Ta (Im-3m), Cu migration by the interstitial mechanism by RPBE on r2SCAN geometries (remark: not checked against measurements; activation energies built on it missed their lab check) => migration barrier in all three dimensions 0.03 eV
reaction 5 Zn(C2H5)2(g) + MoF5(g) → Mo(s) + 5 Zn(C2H5)F(g) + 5 C2H4(g) + 5/2 H2(g) by optB88-vdW//rev-vdW-DF2 (remark: this method missed its lab check, putting depositions too far uphill) => ΔE_elec of reaction 2.51 eV, free energy change of the reaction at 200 °C, 1 bar of each gas -2.30 eV, free energy change of the reaction at 300 °C, 1 bar of each gas -3.15 eV, free energy change of the reaction at 400 °C, 1 bar of each gas -4.00 eV
ligand-exchange channel of the gas-phase RuCl4 + SiH3N(CH3)2 reaction leading to Ru(N(CH3)2)Cl3 + SiH3Cl by r2SCAN-D4//ωB97X-D3(BJ) (remark: not checked against measurements; a ground state's spin is unsure) => enthalpy change of the reaction at 298 K -81.0 kJ mol⁻¹
the reaction Rh(cyclo[CH2CHCHCHCHCH])(EtCp)* → Rh(EtCp)* + cyclo[CH2CHCHCHCHCH]* on Rh(111) by rev-vdW-DF2 (remark: this method missed its lab check; an earlier saddle may be higher) => E_TS − E_IS, with the adsorbed reactant as initial state 0.61 eV